Formula, Symmetry, Case, Method, Result
C9H13N3O4, P-1, -, r²SCAN + SOC, hole-band spin splitting 0.00 meV; linear-in-k valence-band spin-splitting parameter 0.00 eV Å; spin-orbit-induced spin splitting in the conduction band 0.00 meV; spin-splitting coefficient α_CB 0.00 eV Å
Ga7AlAs8, F-43m, -, r²SCAN, modulus of rigidity 47.3 GPa; E 117 GPa; Poisson's ratio ν 0.23; crystal density 5.08 g cm⁻³; bulk modulus under hydrostatic loading 72.8 GPa; elastic anisotropy (universal index) 0.44
C10H8I2N2Pd, C2/c, -, r²SCAN+rVV10 shifted to the HSE06 gap, calculated excess of the optical onset over the energy gap 0.19 eV; photon energy hν at the 10 per micron onset of direct absorption 2.87 eV; direct absorption coefficient at 589 nm 0.00 per μm; photovoltaic efficiency limit of a 0.5 μm film from direct optical transitions 8.3 %
ZrMnZn11, C2/m, -, r²SCAN, principal EFG component V_zz at the Zr site -4.55 ×10²¹ V/m²; quadrupole asymmetry parameter for zirconium 0.21; size of the Zr NMR quadrupolar coupling C_Q 19.4 MHz; Zr NQR frequency ν_NQR (highest line) 5.76 MHz; principal EFG component V_zz at the Mn site 2.54 ×10²¹ V/m²; quadrupole asymmetry parameter for manganese 0.74
PbGd2I2, P-3m1, 155Gd Mössbauer spectrum, r²SCAN+rVV10, Gd Mössbauer isomer shift with respect to a source in SmPd3 0.57 mm/s; eQV_zz(Gd) 0.27 mm/s; principal EFG component V_zz at the Gd site 0.62 ×10²¹ V/m²; quadrupole asymmetry parameter for gadolinium 0.00
ThCo2Si2, I4/mmm, -, r²SCAN, plasma frequency 4.28 eV; square root of the mean-square Fermi velocity 4.55 ×10⁵ m/s; ρ_0 × λ 13.1 ×10⁻¹⁶ Ω m²; minimum plasma energy ħω_p 3.78 eV; largest intraband plasma frequency 5.13 eV; resistivity scaling figure of merit ρλ for the best axis 9.78 ×10⁻¹⁶ Ω m²
HfNiBC, P4/nmm, -, r²SCAN, hafnium 5d density of states at the Fermi energy per eV per hafnium atom 0.52; nickel 3d density of states at the Fermi energy per eV per nickel atom 0.83; boron 2p density of states at the Fermi energy per eV per boron atom 0.24; carbon 2p density of states at the Fermi energy per eV per carbon atom 0.15
Th3CmO8, R-3m, -, r²SCAN, L* 44; a* 0.00; CIE b* 0.00; C* 1